DFT results

With spin-polarized r²SCAN+rVV10 on geometries relaxed without spin, we obtain for a shorted MIM capacitor with a wurtzite Al₀.₆₇Sc₀.₃₃N(0001) dielectric and Pt(111) electrodes (8 cation planes thick, ordered alloy with zigzag chains of the rarer cation, fcc Pt strained to fit the film, abrupt single-domain model, with 1/3 H added for each outermost cation at its top interface) (remark: not checked against measurements) a [E(P↑) − E(P↓)]/A of 0.21 J m-2. With ωB97M-V/C-PCM//B3LYP-D4 with no outer waters, we obtain for the ligand substitution [In(NO₃)₂(H₂O)₄]⁺ + NO₃⁻ → [In(NO₃)₃(H₂O)₃] + H₂O in aqueous solution (ligand, in any protonation state: nitrate) (remark: the same calculation in ωB97M-V/SMD missed its lab check) a decadic logarithm of the complexation constant at 25 °C of 6.3. Calculations on the gas-phase reaction [GaF]2 → 2 GaF with CCSD(T)//PBE0-D3(BJ) yield a dissociation enthalpy at 298 K of 85.9 kJ mol⁻¹. Calculations on Pt(MeCp)Me3 adsorbed on bare amorphous InGaZnO4 (non-dissociative adsorption, θ = 0.86 nm⁻²) with r²SCAN+rVV10 (remark: one small patch, and a learned potential made the glass) yield a net Bader charge of the adsorbate of 0.15 e and a change in vacuum level on adsorption of -1.07 eV. Calculations on Na incorporated on the In sublattice in cubic In₂O₃ (Wyckoff 24d, CN = 6 (O), d_avg = 2.19 Å) with r2SCAN yield a no. of unpaired electrons for defect charge 0 of 0.0, a no. of unpaired electrons for defect charge -1 of 1 and a no. of unpaired electrons for defect charge -2 of 0.0. With harmonic transition-state theory on r²SCAN+rVV10//rev-vdW-DF2, we obtain for the reaction TiF2* → TiF* + F* on Al-terminated γ-TiAl(110) (remark: the same calculation in rev-vdW-DF2 missed its lab check on barriers; the energy of spin polarization is rev-vdW-DF2's; the slab's lower magnetic state isn't used) a log10 of the forward rate constant in s⁻¹ at 200 °C of -1.2, a log10 of the forward rate constant in s⁻¹ at 300 °C of 1.2, a log10 of the forward rate constant in s⁻¹ at 400 °C of 3.0 and a log10(k_rev/s⁻¹) at 300 °C, per site at unit coverages of 8.8. With r²SCAN+rVV10, we obtain for AlCl₃ on clean Ru(0001) (non-dissociative adsorption, θ = 0.99 nm⁻²) (remark: this method missed its lab check; at best metastable, as a reacted form is lower in r2SCAN+rVV10) an adsorption energy referenced to half a gas-phase Al₂Cl₆ molecule of -1.94 eV. Calculations on Re diffusion along the Σ5(210)[001] STGB in fcc Ir with r2SCAN (remark: this method missed its lab check) yield a Q ∥ [001] (incl. any defect formation) of 3.22 eV and a Q ∥ [12̄0] (incl. any defect formation) of 3.27 eV. With r²SCAN-D4/SMD//B3LYP-D4 with no outer waters, we obtain for the aqueous conversion of [RuF3(H2O)3]⁺ (octahedral, triplet) to [RuF3(H2O)4]⁺ (capped octahedral, singlet) (H₂O(l) used to balance the equation) (remark: not checked against measurements) a standard Gibbs free energy change at 25 °C of 100.5 kJ mol⁻¹. Calculations on an isolated B⁰–Tc⁰ atom pair (collision treated classically, repulsive wall only, lowest state found, as a function of relative translational energy) with scalar-relativistic LDA (remark: not checked against measurements) yield a momentum-transfer cross section at 100 eV of 2.27 Å², a momentum-transfer cross section at 300 eV of 1.32 Å², a momentum-transfer cross section at 1000 eV of 0.607 Å² and a momentum-transfer cross section at 3000 eV of 0.262 Å². With r2SCAN, we obtain for a Zn atom (bonded to 4 O; 3.92 Å from the defect) at interstitial H (charge -1; as a hydroxyl; nearest metals Zn at 2.4 Å, Zn at 2.4 Å, Ga at 2.5 Å, Zn at 2.6 Å and Ga at 2.8 Å) in non-crystalline In–Ga–Zn oxide with [In]:[Ga]:[Zn] = 4:2:3 (remark: such values missed their lab check; a learned potential made the glass; it may ionize in a larger cell; metals trap two of the electrons, and in HSE06 such forms are almost never as stable as charge +1) a ⁶⁷Zn quadrupole coupling constant (C_Q) of 19.8 MHz and an EFG asymmetry parameter η of 0.50. Calculations on substitutional Au in Ta in Im3̄m with PBEsol (remark: this method missed its lab check) yield a triply degenerate eigenvalue of the elastic dipole tensor (> 0 for dilatation of the crystal) of -2.1 eV. Calculations on an O atom (bonded to 2 In and 2 Zn at 1.93 to 2.19 Å) in non-crystalline In–Ga–Zn oxide with [In]:[Ga]:[Zn] = 3:1:1 (melt-quench model no. 3, without defects) with r2SCAN (remark: such values missed their lab check; a learned potential made the glass) yield a ¹⁷O quadrupolar coupling constant C_Q of -2.39 MHz and an EFG asymmetry parameter η of 0.62. Calculations on V_O defect in the interface region of a-HfO₂ on a-In₂O₃ (5.5 Å into the amorphous HfO2 from interface 2, total charge +1, reaction: H in the O vacancy → the vacancy + H on a nearby anion) with r2SCAN (remark: one path at one site in one model; may include a change elsewhere in the stack; only H's modes are counted; not checked against measurements) yield a ΔZPE of the forward barrier for H of -0.068 eV, a ΔE_ZPE‡ (forward, D) of -0.048 eV, a ΔZPE‡_rev (H) of -0.201 eV, a zero-point energy correction to the reverse barrier for deuterium of -0.142 eV, a zero-point energy contribution to ΔE of reaction, with hydrogen of 0.133 eV and a ZPE correction to the reaction energy (D) of 0.094 eV. With r2SCAN, we obtain for Hf₀.₅Zr₀.₅O₂ (polar orthorhombic Pca2₁) doped with Y on 6.25% of the cation sublattice and charge-balanced by vacancies on 1.56% of O sites ((111) film, 0% biaxial strain, one Hf₁₅Zr₁₅Y₂O₆₃ SQS) (remark: not checked against measurements) a mean static k value at fixed strain of 23.6, a static dielectric constant normal to the film at fixed strain of 23.3, a mean optical dielectric constant of 4.79, an ε11^S (static, a = long axis) of 20.4, a static dielectric constant along b at fixed strain of 25.1 and a clamped static relative permittivity along the polar axis c of 25.4. Calculations on a free-standing 1.15 nm thick (111) film of Al in Fm-3m (5 atomic layers, with 7.3 N atoms/nm² adsorbed in an ordered layer on the top face, 300 K, current along [10-1]) with r2SCAN (remark: not checked against measurements) yield a ballistic conductance normalised to width of 11.3 G₀/nm, an area-normalized ballistic conductance of 0.760 ×10¹⁵ S/m², a Sharvin conductance per unit area relative to the bulk value of 0.553, a bulk-normalized conductivity (CRTA, same τ as bulk) of 0.290 and a G_bal/G_bal,clean along the same crystal direction of 0.550. With PBE0-D3(BJ) on r²SCAN+rVV10 geometries, we obtain for the reaction Si-O + H2O → Si-OH + H-O of one molecule with one Si-O bond in amorphous organosilicate dielectric (SiCOH) averaging 0.67 methyl groups per silicon atom (simulated as Si₂₇C₁₈O₄₅H₅₄) (at one 1.64 Å bond selected for a low product energy, attacked Si coordinated by 3 O and 1 C, leaving O by 2 Si, Si–O–Si angle 140°) (remark: the glass is a bond-switching model) a computed band gap at Γ of the host cell before the molecule is added of 7.88 eV, a computed Eg (supercell, Γ, pre-reaction complex) of 7.89 eV, a computed Eg (Γ point, TS) of 7.57 eV and a computed band gap Eg of the simulation cell (Γ point, product) of 7.95 eV. With r²SCAN ΔSCF on r²SCAN+rVV10 geometries, we obtain for an Al atom (in C4H10Al; bonded to 2 C, and to Ge of the surface) of reacted AlEt3 (split into C4H10Al (on Ge) and C2H5 (on Si)) on Si0.5Ge0.5(100)-(2×1), with one H on each dimer atom (coverage 0.82 per nm²) (remark: its lab check passed, but had no case like this; one random arrangement of the alloy; its calibration, in a metal, may not carry over; other products may be lower) an Al 2p3/2 BE (vs. E_vac of the adsorbate-free surface, one-point calibration to experiment) of 77.92 eV. With HSE06, we obtain for Cu on Si's site in 3C-SiC in F-43m (remark: this method missed its lab check) a most positive stable charge state of 1 e. With ωB97M-V//ωB97X-D3(BJ), we obtain for the gas-phase dissociative ionization e⁻ + GeMe3(NHMe) → GeMe3⁺ + NHMe + 2 e⁻ (remark: not checked against measurements) a thermochemical threshold at 0 K of 9.71 eV. With r²SCAN-D4//rev-vdW-DF2, we obtain for solid Al(thf)Br3 (molecular crystal, space group P21, an ordered model of a disordered crystal) (remark: the same calculation in rev-vdW-DF2 missed its lab check on differences between like compounds) an electronic sublimation energy (no vibrational corrections) of 95.2 kJ mol⁻¹, a heat of sublimation at 298 K of 91.2 kJ mol⁻¹ and a D4 vdW part of the vibrationless sublimation energy of 43.0 kJ mol⁻¹. With RPBE//rev-vdW-DF2, we obtain for the surface reaction SiOC(CH₃)(CHC(CH₃)(O))(ads) → acac(ads) + Si(ads) on Rh(111) (acac: acetylacetonate) (remark: not checked against measurements) a ΔEr (each adsorbed species calculated separately) of 0.37 eV. Calculations on C on O's site in rutile SnO2 in P42/mnm (charge -1, spin 1/2, about C2v symmetry, nucleus: C with 3 Sn at 2.06 to 2.08 Å, part of the defect and with the most spin) with PBEsol on HSE06 geometries yield a carbon-13 contact hyperfine coupling of 75.4 MHz, a ¹³C anisotropic hyperfine parameter b (A∥ = a + 2b) of 68.1 MHz and a Voronoi spin population of the atom of 0.844 electrons. With optB88-vdW//rev-vdW-DF2, we obtain for the reaction Rh(acac)* → Rh* + acac* on Si-terminated MnP-type RhSi(011) (axes b < a < c) (acac: acetylacetonate) (remark: the same calculation in rev-vdW-DF2 missed its lab check; the saddle is mainly another motion than the bond's breaking) an energy barrier for the surface reaction from the adsorbed initial state of 1.23 eV.